Simulation summary

HSE06 gives orthorhombic GeO8Si3 (P2_12_12) an energy of mixing from SiO2 and GeO2 in the P212121 structure of 7.279 meV/atom.